DFT results

compound & method & result \\
\hline
As-doped a-Ti$_{0.33}$(Si,Ge)0.67/Si$_{0.5}$Ge$_{0.5}$ contact sample 4 (dopant on Si site 1, plane 4, coordination: 1 Ge + 3 Si) & HSE06 with spin–orbit coupling & impurity segregation energy from the bulk -0.374 eV; electron Schottky barrier shift Δφ$_{Bn}$ -0.634 eV \\
Ga for Ge in the film (site 5, with 3 Ti, 2 Ge and 1 Si as neighbours) at a contact of amorphous Ti0.33(Si,Ge)0.67 on Si0.5Ge0.5, sample 4 & PET-MAD (a learned potential, unrelaxed) & impurity segregation energy from the bulk -0.126 eV \\